Calculated properties

SrMg2Ag2Sn2(10-10) slab in R-3m, no. 166, 6.8 Å film by r2SCAN+D3(BJ) → average DOS within approximately ±0.2 eV of the Fermi level 0.462 states/eV per atom
AgCuAl(0 1 0) slab in P2_1/m, no. 11, 6.6 Å film by vdW-DF-C09 (remark: doubtful) → average DOS within approximately ±0.2 eV of the Fermi level 0.399 states/eV per atom